r2SCAN + SOC gives SrTlSeCl (R3m, No. 160) a valence spin splitting of 34 meV, a valence spin splitting coefficient α of 0.31 eV Å, a conduction spin splitting of 0.00 meV and a conduction spin splitting coefficient α of 0.13 eV Å. r2SCAN+U predicts that Sc4Mn3LaO12 (Im-3, No. 204) has a volume of 11.5 Å³/atom. r2SCAN+rVV10 gives Y4CTe3 (Cmmm, No. 65) a resistivity times mean free path along worst axis of 46.1 ×10⁻¹⁶ Ω m². r2SCAN+rVV10 gives B8 MgTe a distance to the next valence band of 0.02 eV. DFT (r2SCAN) gives InCuZr4N2 (P-6m2, No. 187) a mean interband ε2 from 800 to 2500 nm of 34. DFT (r2SCAN) gives Al20FeU2 (I-42m, No. 121) a volume of 17.4 Å³/atom. r2SCAN shifted to the HSE06 gap gives Ra3HgTa2O9 (P-3m1) a refractive index at long wavelengths of 2.10, an electronic permittivity of 4.40, a refractive index at 589 nm of 2.14, a birefringence at long wavelengths of 0.011, a birefringence at 589 nm of 0.011 and a Abbe number of 33. hybrid DFT (HSE06) predicts that PbCs2BrCl3 (I4mm, No. 107) has a theoretical band gap of 3.26 eV.